DFT results

We ran DFT-LDA on rhombohedral MoNbS4 (R3m, rhombohedral) and found that its density of states within about 0.2 eV of the Fermi level is 0.450 states/eV per atom. We ran PET-OMat-S (machine-learned potential) on trigonal AlScSi2 (P-3m1, trigonal) (in the YAlSi2 lattice) and found that its shear modulus (Hill average) is 21.32 GPa, its Young's modulus (Hill average) is 56.91 GPa, its elastic constant C11 is 100.2 GPa, its elastic constant C12 is 65.29 GPa, its elastic constant C13 is 31.18 GPa and its elastic constant C33 is 76.76 GPa.